Computed values

DFT (r2SCAN) run on tetragonal CaPd₂Al₂ (I4/mmm) finished: EFG Vzz (Ca) = 2.19 ×10²¹ V/m², Ca quadrupolar asymmetry parameter ηQ = 0.00, magnitude of e²qQ/h at the Ca site = 2.16 MHz, highest NQR transition frequency for Ca = 0.463 MHz, EFG Vzz (Pd) = -3.54 ×10²¹ V/m², Pd quadrupolar asymmetry parameter ηQ = 0.00